Computed values

r2SCAN predicts that In5GaP4As2 (space group Cm, No. 8) has an effective mass of electrons of 0.06 m_e.

rVV10 gives an atomically thin sheet of Zr4S7Se (space group Cm, No. 8) (2L) an effective mass of electrons of 0.52 m_e.